crystal  case  functional  remark  result
zero-bias junction of FE HfO2(001) (Pca2_1) with C-terminated TaC(111) on both sides  8 cation planes thick, rock-salt TaC strained to fit the film, single domain, polarization counted from cubic fluorite, at the interface that the polarization points toward  r2SCAN+rVV10  not checked against measurements; an electrode reconstructed; an interface reacted; the film reconstructed here  surface density of contacts between the film's O and the electrode's C 3.8 per nm²; minimum distance between O in the film and C in the electrode 1.36 Å; average O–C contact length (O in the film, C in the electrode) 1.38 Å; surface density of contacts between the film's Hf and the electrode's C 16.6 per nm²; minimum distance between Hf in the film and C in the electrode 2.24 Å; average Hf–C contact length (Hf in the film, C in the electrode) 2.45 Å
zero-bias junction of FE Hf0.5Zr0.5O2(001) (Pca2_1) with C-terminated TiC(111) on both sides  8 cation planes thick, ordered alloy, rock-salt TiC strained to fit the film, single domain, polarization counted from cubic fluorite, at the interface that the polarization points away from  r2SCAN+rVV10  not checked against measurements; an electrode reconstructed; an interface reacted  surface density of contacts between the film's O and the electrode's C 3.8 per nm²; minimum distance between O in the film and C in the electrode 1.39 Å; average O–C contact length (O in the film, C in the electrode) 1.40 Å; surface density of contacts between the film's O and the electrode's Ti 16.4 per nm²; minimum distance between O in the film and Ti in the electrode 2.01 Å; average O–Ti contact length (O in the film, Ti in the electrode) 2.13 Å